Calculated properties

Ag3AuIn8 (space group I4/m) was studied in r²SCAN (remark: doubtful), where its density of states within about 0.4 eV of the Fermi level equals 0.343 states/eV per atom. C2H4Sb4 (space group P21/c) was studied in HSE06+D3(BJ), where its density of states within about 0.4 eV of the Fermi level equals 0.118 states/eV per atom. Within GGA-PBEsol, HfTiV2Ge2 (space group Cmcm) is found to have a density of states within about 0.4 eV of the Fermi level of 0.623 states/eV per atom and an energy relative to the I4mm order of 2.100 meV/atom. ZrMo2SnSe8 (space group P2/m) (at a pressure of 2 GPa) was studied in HSE, where its density of states within about 0.4 eV of the Fermi level equals 0.203 states/eV per atom. TaSeS (space group R3m) (R3m order with 15% unlike pairs) was studied in mBEEF, where its density of states within about 0.4 eV of the Fermi level equals 0.629 states/eV per atom. Within MS-PBEl, Ti3VC2P2 (space group P-3m1) is found to have a density of states within about 0.4 eV of the Fermi level of 0.424 states/eV per atom. Ba3Mn2S6 (space group I4/mmm) (FM) was studied in r²SCAN, where its density of states within about 0.4 eV of the Fermi level equals 0.289 states/eV per atom, its spin polarisation near the Fermi level equals 74.87 % and its largest spin moment on one atom equals 3.762 μB. Within HSE06+D3(BJ), TaPt3Se8 (space group C2/m) (at 6 GPa) is found to have a density of states within about 0.4 eV of the Fermi level of 0.247 states/eV per atom. CeFe2Ga3 (space group P6/mmm) was studied in GGA-PBEsol (remark: doubtful), where its density of states within about 0.4 eV of the Fermi level equals 1.524 states/eV per atom and its largest spin moment on one atom equals 1.800 μB. Fe3Pt12Al (space group P4/mmm) was studied in OFR2 (remark: not the ground state), where its density of states within about 0.4 eV of the Fermi level equals 0.889 states/eV per atom, its spin polarisation near the Fermi level equals -23.96 % and its largest spin moment on one atom equals 3.313 μB. Within HSE, Sn7SiC4 (space group P3m1) is found to have a density of states within about 0.4 eV of the Fermi level of 0.235 states/eV per atom. Pd3Ni4 (space group Imm2) (FM) was studied in HISS, where its density of states within about 0.4 eV of the Fermi level equals 0.281 states/eV per atom, its spin polarisation near the Fermi level equals -28.99 % and its largest spin moment on one atom equals 1.402 μB.